Ge9SnSi2 (Cm) by LDA (remark: doubtful: it includes the strain energy of another functional's geometry) => excess enthalpy over a mechanical mixture of Cm Ge3Si and Cm Ge3Sn 8.429 meV atom⁻¹